Calculated properties

When LiFeN (Pmn21) is calculated with LDA, the magnetic moment per atom is 0.00 μB/atom.